SrPd6As2 [P4/mmm] / DFT (r2SCAN) / interband ε2 at 0.5 eV 56 / interband ε2 at 0.75 eV 61 / interband ε2 at 1 eV 34 / interband ε2 at 1.25 eV 25 / interband ε2 at 1.5 eV 23 / interband ε2 at 2 eV 16